BaAg4Sb2 (space group R-3m, No. 166), neutral silver vacancy (7-fold site), supercell size: 28 atoms by PBE → density of states within about 0.4 eV of the Fermi level 0.188 states/eV per atom
PdPb2 (space group I4/mcm, No. 140), platinum dopant on a palladium site, site fraction 1/8 by r2SCAN → density of states within about 0.4 eV of the Fermi level 0.455 states/eV per atom